crystal  symmetry  system  theory  remark  result  measured
YOsGe3  I4mm  -  DFT-LDA  -  theoretical energy gap 0.00 eV  -
SrCo3Ga2  P6/mmm  on the lattice of SrIr3Ga2  HSE  doubtful  wavenumber of the lowest-lying optical phonon at the Brillouin zone centre (negative if imaginary) 84.03 cm⁻¹  -
MgHfO3  R-3  -  HSE  -  theoretical energy gap 6.74 eV  -
IrRhPt10  I4/mmm  at 1.5 GPa  SG4  -  volume 14.7 Å³ per atom  -
CeSH  P63/mmc  -  WC  -  net magnetization 0.32 μB per atom  -
AuGa5Te8  P-42m  -  r²SCAN  doubtful  c-axis lattice thermal conductivity at 300 K 0.825 W/m·K; average κ_L at 300 K (isotopically pure) 1.488 W/m·K  -
CaMgSe2  P4/mmm  -1% biaxial strain in the (100) plane  GGA-PBEsol  -  volume 22.6 Å³ per atom  -
ordered In0.4Al0.6As0.6P0.4  R3m  -  optB88-vdW  doubtful: it includes the strain energy of another functional's geometry  E_f -0.46 eV atom⁻¹  -
BaPtSe  P63/mmc  -  PET-OMAD-S (machine-learned potential)  -  volume 24.9 Å³ per atom  -
LuAuO2  R-3m  -  N12  -  directional harmonic mean hole mass ⟨1/m_h*⟩⁻¹ 0.534 m_e; G_Hill 34.86 GPa; Young's modulus E in the Hill approximation 96.09 GPa; elastic tensor component C11 190.9 GPa; elastic tensor component C12 66.64 GPa  -
Ta4Nb4NiPd3  I4mm  at 1.5 GPa  optB88-vdW  -  average DOS within approximately ±0.4 eV of the Fermi level 0.782 states/eV per atom  -
Ti6HfNb2In3  Cmmm  -  r²SCAN  -  average DOS within approximately ±0.4 eV of the Fermi level 1.089 states/eV per atom  -
Ca2SSe  R-3m  -0.75% uniaxial strain along [0001]  r²SCAN  -  average strain perpendicular to the loading direction 0.197 %  -
LiScC  F-43m  -  GGA-PBEsol  -  wavenumber of the lowest-lying optical phonon at the Brillouin zone centre (negative if imaginary) 463.1 cm⁻¹; birefringence n_∥ − n_⊥ relative to the optic axis 0.000  -
Ca2Rh3Li  R-3m  -  GGA-PBEsol  -  volume 17.3 Å³ per atom  -
ordered K1.5Na0.5Te2O5  Pm  -  MACE-MPA-0+D3(BJ) (machine-learned potential)  -  E_f -1.42 eV atom⁻¹  -
LaWN3  P21/m  -  r²SCAN  -  E_f -1.23 eV atom⁻¹  -
ordered GaTe0.75Se0.25  P3m1  -  optPBE-vdW  without LO-TO splitting  highest optical phonon frequency at Γ 273 cm⁻¹  -
YRu2Ga2C  P4/mmm  -  DFT-LDA  -  average DOS within approximately ±0.2 eV of the Fermi level 0.522 states/eV per atom  -
MoV2S6  R-3  -  rVV10  without LO-TO splitting  highest optical phonon frequency at Γ 414 cm⁻¹  -
PdCo3GeSi3  R3  -  r²SCAN  -  E_f -0.29 eV atom⁻¹  -
Sn6SiO8  F-43m  at 5 GPa  MACE-MPA-0 (machine-learned potential)  without LO-TO splitting  highest optical phonon frequency at Γ 817 cm⁻¹  -
Co2FeSi  Fm-3m  +2.25% biaxial strain in the (001) plane, other dimensions held  WC  -  net magnetization 1.34 μB per atom  unstrained Co2FeSi (L2_1, Fm-3m): saturation moment per atom = 1.5 μB (ordered bulk samples)
NbVW  P3m1  -  r²SCAN  -  basal-plane ρ_e-ph at 300 K 16.39 uOhm cm; ρ_c (phonon-limited, 300 K) 16.27 uOhm cm; electron-phonon coupling constant λ 0.747; electronic mean free path at T = 300 K 4.410 nm  -
MoPt2-type WPt2  -  -  r2SCAN+SOC  -  average DOS within approximately ±0.2 eV of the Fermi level 0.533 states/eV per atom; avg. Fermi velocity v_F 5.544 10⁵ m/s  -
ordered In0.6Al0.4N  Imm2  -  GGA-PBEsol  without LO-TO splitting  highest optical phonon frequency at Γ 701 cm⁻¹  -
VCuNi  P-6m2  on the lattice of VPtNi  optB86b-vdW  doubtful  largest single-site spin moment (m_max) 0.000 Bohr magnetons  -
HfO2  Pnma  -  r2SCAN+D3(BJ)-ATM  -  E_f -3.80 eV atom⁻¹  HfO2 (phase not stated): formation enthalpy = -273.6 kcal/mol (298.15 K, combustion calorimetry)
Ru5TiSi4  P4/mmm  -  GGA-PBEsol  -  incompressibility 267 GPa  -
HfMoGa  P4/nmm  -  GGA-PBEsol  -  average DOS within approximately ±0.4 eV of the Fermi level 0.427 states/eV per atom  -
YRhCuSi2  I-4m2  -  r²SCAN  -  basal-plane ρ_e-ph at 300 K 31.05 uOhm cm; ρ_c (phonon-limited, 300 K) 15.54 uOhm cm; electron-phonon coupling constant λ 0.462; electronic mean free path at T = 300 K 5.438 nm  -
Sc4In3N7  R-3m  -  r²SCAN  -  a 3.233 Å; length of lattice vector c 55.22 Å; ρ_calc 6.201 g/cm³; ⟨d_NN⟩ 2.276 Å  -